| formula | space group | system | functional | remark | result |
|---|---|---|---|---|---|
| orthorhombic Hf$_{0.5}$Zr$_{0.5}$O$_{2}$(100) slab supported on non-crystalline SiO$_{2}$ | - | Hf atom (bonded to 6 O at 1.97 to 2.40 Å; 3.1 Å from the defect's centre; 1.3 Å into the orthorhombic Hf0.5Zr0.5O2 from the interface) at an O vacancy with added N (charge +5; 1.4 Å into the amorphous SiO2 from the interface) in a stack | r2SCAN ΔSCF on HSE06 geometries | atoms' shifts narrowly missed their lab check; one small model of the interface; the alloy is an ordered stand-in; includes a wider rearrangement of the stack; atoms move off their sites; a final state kept from drawing electrons into an empty level; the frozen core made Hf's shifts 21% too large in test molecules | Hf 4f core-level binding energy shift, referenced to the mean line inside orthorhombic Hf$_{0.5}$Zr$_{0.5}$O$_{2}$ without the defect 1.35 eV |
| antiferrodistortive strontium titanate | - | substitutional Ru impurity at the Ti site, total magnetic moment 2 μB for q = +2 and 3 μB for q = +1 | HISS | depends on the cell's size; may include a distortion of the host itself; such values missed their lab check | PL FWHM (0 K, electron capture, initial charge +2) 0.57 eV |
| nickel (Ni) | - | Nb-vacancy complex, at the lowest point of the migration energy curve | RPBE | this method missed its lab check | P$_{min}$, lowest principal value of the elastic dipole tensor P$_{ij}$ (P > 0 for expansion) -0.6 eV; P$_{2}$, elastic dipole tensor eigenvalue with P$_{1}$ ≤ P$_{2}$ ≤ P$_{3}$ (positive for expansion) 2.6 eV; largest principal value of the elastic dipole tensor (positive for lattice expansion) 3.5 eV |
| step CH$_{3}$C(CH$_{2}$)CH$_{2}$* → CH$_{2}$CCH$_{2}$* + CH$_{3}$* on the (001) surface of η2-CuAl (b < c < a) with Al/Cu termination | - | - | RPBE//rev-vdW-DF2 | not checked against measurements | energy of reaction with all species adsorbed separately -0.04 eV |
| hexagonal palladium silicide (Pd$_{2}$Si) | P$\bar{6}$2m, No. 189 | Na impurity, rich limits from the elemental reference phases or the onset of spontaneous vacancy formation, neglecting secondary compound phases | PBEsol on r2SCAN geometries | not checked against measurements | Q$_{int}$ (equilibrium, Pd-rich, from the most stable site) 4.04 eV; Q$_{int}$ (equilibrium, Si-rich, from the most stable site) 4.20 eV |
| aqueous-phase Si–N bond scission in the SiCN cluster model Si(CH$_{3}$)$_{3}$-NHSiH$_{3}$ by HF in the presence of H$_{3}$PO$_{4}$ | - | microsolvated by 3 additional H2O, c(preassociated etchant) = 1 mol/L, direct path without an adduct | LC-ωPBE-D3(BJ)/SMD//B3LYP-D4 | this method missed its lab check; the change with temperature is unreliable; a lower path may exist; ωB97M-V's Si-N barriers are far below those from measured etch rates | decadic logarithm of the Eyring–Polanyi rate per bond in s⁻¹ at 80 °C with the pre-formed etchant complex at 1 mol dm⁻³ 6.4; decadic logarithm of the Eyring–Polanyi rate per bond in s⁻¹ at 160 °C with the pre-formed etchant complex at 1 mol dm⁻³ 5.8 |
| cubic Zn$_{4}$SeS$_{3}$ | P$\bar{4}$3m, No. 215 | substitutional Rh impurity at the Zn site, ordered compound, μ$_{i}$ set to the pure elements | HSE06 | a hybrid suits this metal reservoir poorly; not checked against measurements | formation energy ΔE$_{f}$ with the Fermi level at the center of the bandgap 2.09 eV; favored charge state for the Fermi level at the gap center 0.00 e; formation energy (charge +1, Fermi level at VBM) 1.60 eV; formation energy (charge 0, Fermi level at VBM) 2.09 eV; formation energy (charge -1, Fermi level at VBM) 4.23 eV |
| baddeleyite (zirconia) | - | substitutional Cl impurity at the O site adjacent to a substitutional Ga impurity at the Zr site, charge -1, spin 1/2, on the O site with 3 Zr at a mean 2.09 Å, about C1 symmetry, nucleus: Zr with 7 O at 2.05 to 2.30 Å, 3.29 Å from the atom with the most spin | HSE06 | hardly checked against measurements for such a metal; this charge is never the stable one; much of the isotropic part may be the PAW potential's error; the isotropic part is numerically unsure by about 3 MHz; the orbital term is left out, and may be large; the isotropic part lacks core polarization | ⁹¹Zr principal hyperfine coupling constant of smallest magnitude 6.20 MHz; A(⁹¹Zr) principal value (middle in magnitude) 8.74 MHz; largest-magnitude principal value of the ⁹¹Zr hyperfine tensor 10.5 MHz |
| silicon (Si) | - | substitutional S atom adjacent to a substitutional Te atom, total magnetic moment 0 μB for q = +2 and 1 μB for q = +1 | DD-r2SCAN | such barriers missed their lab check, and real ones can be far lower | Marcus electron-capture barrier, q = +2 1.30 eV |
| HF/Si-terminated TaSi$_{2}$(10$\bar{1}$2) with an F precoverage of 19.6 nm⁻² | - | supercell area of 1.53 nm² | rev-vdW-DF2 | this method missed its lab check on clean surfaces; the surface itself rearranges; the layer rearranges into a lower form than its reference; the layer has a lower arrangement that the search missed; may include a further rebuilding of the surface | E$_{ad}$ (negative = bound) -0.59 eV |
| Cl/Au(100) with 11.9 Cl atoms nm⁻² adsorbed on the originally clean surface | - | 1.34 nm² supercell | r2SCAN+rVV10 | a rebuilt layer, which a real surface needn't reach; from a provisional projection | mean ICOHP of the intact Au–Au back bonds before modification, for surface Au bonded to 1 Cl of the added atoms -0.69 eV; post-modification mean ICOHP of surviving Au-Au back bonds at surface Au bonded to 1 added Cl -0.72 eV |
| Ga adatom on a free-standing 1H-WSe$_{2}$ monolayer with a nearest-neighbour Se divacancy in the top layer | - | deposited from above, final relaxed position, 79 atoms in the periodic sheet | HSE06+rVV10 on r2SCAN+rVV10 geometries | - | highest occupied molecular orbital (HOMO) energy with respect to the vacuum on the atom's side of the sheet -5.43 eV; E$_{LUMO}$ − E$_{vac}$ (atom side) -4.46 eV |
| zinc-blende ZnS | F-43m | As migration by the interstitial mechanism, path: the lowest for long-range travel, charge -1 | HSE06 | a rival form or path lies close; not checked against measurements | lowest principal value of the migration dipole tensor, P$_{saddle}$ − ⟨P$_{ground}$⟩ with the ground state averaged over its orientations (positive when it dilates the lattice) -6.9 eV; ΔP$_{2}$ (ΔP$_{1}$ ≤ ΔP$_{2}$ ≤ ΔP$_{3}$), principal values of the saddle-point elastic dipole minus the orientation-averaged ground-state dipole, positive = expansive -1.7 eV; ΔP$_{max}$, largest principal elastic dipole of the transition state after subtracting the orientation-averaged ground-state dipole (positive for dilatation of the crystal) 2.9 eV |
| α-alumina | R$\bar{3}$c, No. 167 | substitutional Ga impurity at the Al site adjacent to a substitutional La impurity at the Al site, charge +1, spin 1/2, about C1 symmetry, nucleus: La with 10 O at 2.14 to 3.04 Å, part of the defect, 4.16 Å from the atom with the most spin | HSE06 | the isotropic part lacks core polarization | ¹³⁹La A-tensor principal component (smallest in magnitude) -5.31 MHz; ¹³⁹La A-tensor principal component (intermediate in magnitude) -5.67 MHz; lanthanum-139 principal hyperfine constant A$_{zz}$ (largest in magnitude) 114 MHz |
| NiSi | Pnma | Cd on Ni's site | RPBE on r2SCAN geometries | not checked against measurements | Cd impurity formation energy, referenced to bulk Cd and bulk Ni 3.46 eV |
| aqueous conversion of [Ti(C2H3O2)2(OH)3]⁻ (distorted octahedral, singlet, ligand bound by 3 carboxyl O) to [TiO(C2H3O2)2(OH)]⁻ (octahedral, singlet, ligand bound by 4 carboxyl O) | - | balanced by liquid water; ligand, in any protonation state: acetate | ωB97M-V/SMD//B3LYP-D4 with no outer waters | not checked against measurements | change in standard Gibbs free energy at 25 °C -4.6 kJ/mol |